Q: What does scalar-relativistic r²SCAN give for an isolated pair of neutral P and Ta atoms (lowest electronic state found, positive if the Ta end is positive)?
A: The dipole moment function μ(R) at R = 0.6 Å is 3.86 D, the dipole moment function μ(R) at R = 0.7 Å is 3.47 D, the dipole moment function μ(R) at R = 0.8 Å is 2.79 D, the dipole moment function μ(R) at R = 0.9 Å is 2.28 D, the dipole moment function μ(R) at R = 1 Å is 1.42 D and the dipole moment function μ(R) at R = 1.1 Å is 0.27 D.